CO2 (space group R-3m) by a fit to the RPA's screening (on r²SCAN's bands) → screening wave vector 1.42 Å⁻¹
wurtzite CdTe by a fit to the RPA's screening (on r²SCAN's bands) → screening wave vector 1.13 Å⁻¹
monoclinic Ag₄HgGe₂S₇ (space group Cc) by a fit to the RPA's screening (on r²SCAN's bands) → screening wave vector 1.25 Å⁻¹
Zn2Ge2AsP3 (space group C2) by a fit to the RPA's screening (on r²SCAN's bands) → screening wave vector 1.24 Å⁻¹